{"formula": "NaLiTe", "sg": "Pnma", "case": "(100) surface, 11.4 Å film", "xc": "DFT-PBEsol", "electron affinity [eV]": 3.7}
{"formula": "VHfTaO6", "sg": "P42nm", "case": "(100) surface, 7.1 Å film", "xc": "hybrid DFT (HSE06)", "electron affinity [eV]": 4.1}
{"formula": "CaAs2", "sg": "Pnma", "case": "(010) surface, 7.6 Å film", "xc": "DFT (LDA)", "electron affinity [eV]": 3.4}
{"formula": "(11-20)-oriented ordered Ba0.5Sr0.5ZnSn surface", "sg": "P-3m1, no. 164", "case": "4.6 Å thick film", "xc": "hybrid DFT (HSE06)", "electron affinity [eV]": 2.6}
{"formula": "(1 0 0)-oriented ordered Cs0.2Rb0.8F surface", "sg": "C2/m, no. 12", "case": "5.8 Å thick film", "xc": "DFT-PBEsol", "electron affinity [eV]": 1.4}
{"formula": "(1 0 0)-oriented Rb2TiCl4Br2 surface", "sg": "I4/mmm, no. 139", "case": "3.6 Å thick film", "xc": "HISS", "electron affinity [eV]": 4.0}
{"formula": "Hf2TiSe6", "sg": "P-31m, no. 162", "case": "two-dimensional structure, layer number N = 1", "xc": "rVV10", "electron affinity [eV]": 5.3}
{"formula": "CdGeBr4", "sg": "C2/m, no. 12", "case": "two-dimensional structure, N = 2 layers", "xc": "HSE12s", "electron affinity [eV]": 3.5}
{"formula": "CaSn2S5", "sg": "Pmmn, no. 59", "case": "two-dimensional structure, layer number N = 1", "xc": "N12", "electron affinity [eV]": 4.7}
{"formula": "K2HgTe2", "sg": "C2/m", "case": "(010) surface, 7.0 Å film", "xc": "SG4", "electron affinity [eV]": 2.8}
{"formula": "(1 0 0)-oriented ordered GaP0.75Sb0.25 surface", "sg": "I-42m, no. 121", "case": "14.0 Å thick film", "xc": "optPBE-vdW", "electron affinity [eV]": 4.6}
{"formula": "InHBr", "sg": "C2/m", "case": "(001) surface, 13.4 Å film", "xc": "DFT (LDA)", "electron affinity [eV]": 3.2}